crystal; case; functional; remark; Zn 2p XPS BE shift variability between sites (1 SD, n = 14) [eV]; average Zn 2p chemical shift for zinc bonded to 4 O (9 sites, relative to the mean zinc binding energy in the defect-free film) [eV]; average Zn 2p chemical shift for zinc bonded to 5 O (3 sites, relative to the mean zinc binding energy in the defect-free film) [eV]
amorphous In-Zn-O with In:Zn = 1:2; random atom, in the absence of defects; LAK ΔSCF on r2SCAN geometries; "not checked against measurements; a learned potential made the glass"; 0.22; 0.07; -0.02